Computed values

We ran PBEsol on a neutral Ag vacancy defect (Vac_Ag) (site 2 of 5) in Au5Ag7 in #25 (supercell size: 36 atoms) and found that its DOS near EF (about ±0.4 eV) is 0.281 states/eV per atom.

When O replacing S (O_S) in WC-type HfS (1 of 18 replaced) is calculated with AM05, the DOS near EF (about ±0.4 eV) is 0.120 states/eV per atom.

When Ca8As5S in #82 is calculated with PBEsol, the DOS near EF (about ±0.4 eV) is 0.469 states/eV per atom.

We ran r2SCAN+SOC on Pt3Ag in P-6m2 and found that its DOS near EF (about ±0.4 eV) is 0.966 states/eV per atom.

When Hg substituting for Ga (5-fold site) in Ca2CuGa3Al4 in C222 (1 in 9) is calculated with HSE06, the DOS near EF (about ±0.4 eV) is 0.217 states/eV per atom.

We ran PBEsol on inverse spinel NiFe2O4 in #74 (remark: doubtful) and found that its DOS near EF (about ±0.4 eV) is 0.556 states/eV per atom, its near-EF spin polarization is -80.48 % and its maximum atom-resolved spin moment is 3.221 μ_B. Experiment gives NiFe2O4 (inverse spinel, Fd-3m) an ordered moment of 4.86 μB (for Fe, tetrahedral A site, neutron diffraction).

We ran HSE06 on a neutral Mg vacancy defect (Vac_Mg) in Mg6Bi2N in #225 (supercell size: 36 atoms) and found that its DOS near EF (about ±0.4 eV) is 0.153 states/eV per atom.

When a neutral In vacancy defect (Vac_In) in ordered Hf0.5Ti0.5In0.5Al0.5 in #99 (supercell size: 32 atoms) is calculated with r2SCAN, the DOS near EF (about ±0.4 eV) is 0.744 states/eV per atom.

When Al replacing Ga (Al_Ga) (site 4 of 4) in Sc2TiGa9 in #123 (1 of 18 replaced) is calculated with vdW-DF2, the DOS near EF (about ±0.4 eV) is 0.414 states/eV per atom.

When SrCo4Ge6 in I-42m is calculated with SG4, the DOS near EF (about ±0.4 eV) is 0.434 states/eV per atom.

When PdSnTe4 in #10 is calculated with r2SCAN, the DOS near EF (about ±0.4 eV) is 0.430 states/eV per atom.

When a neutral Sn vacancy defect (Vac_Sn) in Ti6PdSn in #200 (supercell size: 32 atoms) is calculated with HSE06, the DOS near EF (about ±0.4 eV) is 0.733 states/eV per atom.

We ran vdW-DF3-opt2 on a neutral Ge interstitial in La8GeSe4S3 in R-3m (32-atom cell) and found that its DOS near EF (about ±0.4 eV) is 0.455 states/eV per atom.

When ordered PtSSe0.75Te0.25 in #156 is calculated with mTASK, the DOS near EF (about ±0.4 eV) is 0.131 states/eV per atom.

When Co replacing Ir (Co_Ir) (site 2 of 3) in La2Ir5B4 in #69 (1 of 15 replaced) is calculated with PBEsol, the DOS near EF (about ±0.4 eV) is 0.307 states/eV per atom.

We ran MGGAC on BaMgCuSe3 in #63 and found that its DOS near EF (about ±0.4 eV) is 0.659 states/eV per atom.

We ran PBEsol on W replacing Nb (W_Nb) in L12 NbRu3 (1 of 8 replaced) and found that its DOS near EF (about ±0.4 eV) is 1.054 states/eV per atom.

We ran r2SCAN+rVV10 on P replacing Te (P_Te) (site 3 of 3) in ZrMoSeTe3 in #156 (1 of 12 replaced) and found that its DOS near EF (about ±0.4 eV) is 0.302 states/eV per atom.

We ran r2SCAN on Ga substituting for Hg in HgGeTe in P3m1 (25% Ga) and found that its DOS near EF (about ±0.4 eV) is 0.320 states/eV per atom.

When Hf4P5 in #87 is calculated with PBEsol, the DOS near EF (about ±0.4 eV) is 0.306 states/eV per atom.

We ran HSE06 on a neutral C vacancy (next to 1 Ta and 5 Ti) in Ti5Ta3C4 in Cm (24-atom cell) and found that its DOS near EF (about ±0.4 eV) is 0.500 states/eV per atom.

When Pd replacing Ge (Pd_Ge) in A15 V3Ge in #223 (1 of 8 replaced) is calculated with optPBE-vdW, the DOS near EF (about ±0.4 eV) is 1.193 states/eV per atom.

When EuIrPt in #74 is calculated with mBEEF, the DOS near EF (about ±0.4 eV) is 2.251 states/eV per atom, the near-EF spin polarization is 80.39 % and the maximum atom-resolved spin moment is 6.632 μ_B.

When ordered SnSe0.25S0.75Te in #8 is calculated with r2SCAN+rVV10, the DOS near EF (about ±0.4 eV) is 0.244 states/eV per atom and the ΔH_mix relative to SnSTe (P21/m) and SnSeTe (P21/m) is 0.735 meV atom⁻¹.

When Al replacing Zn (Al_Zn) in AuZnGe in #216 (1 of 8 replaced) is calculated with PBEsol, the DOS near EF (about ±0.4 eV) is 0.278 states/eV per atom.

We ran PBEsol on BaCo2Si2 in #139 and found that its DOS near EF (about ±0.4 eV) is 0.472 states/eV per atom.

We ran rev-vdW-DF2 on TaMo3S7Te in P3m1 and found that its DOS near EF (about ±0.4 eV) is 0.248 states/eV per atom.

When Bi replacing Si (Bi_Si) in La2InSi2 in #127 (1 of 12 replaced) is calculated with PBEsol, the DOS near EF (about ±0.4 eV) is 0.475 states/eV per atom.

When Ba4Ga2O in #11 is calculated with HSE06, the DOS near EF (about ±0.4 eV) is 0.616 states/eV per atom.

We ran r2SCAN on Cu replacing Ni (Cu_Ni) (site 2 of 2) in Pt5Ni3 in #123 (doped with 16.7% copper) and found that its DOS near EF (about ±0.4 eV) is 0.888 states/eV per atom, its near-EF spin polarization is -44.58 %, its total spin magnetic moment of the cell is 8.204 μ_B and its maximum atom-resolved spin moment is 1.073 μ_B.

We ran r2SCAN on a neutral Pt vacancy (site 4 of 4) in Ca3LaPt8 in P1 (36-atom cell) and found that its DOS near EF (about ±0.4 eV) is 0.562 states/eV per atom.

When RuPt2CuAl8 in #89 is calculated with LAK, the DOS near EF (about ±0.4 eV) is 0.388 states/eV per atom.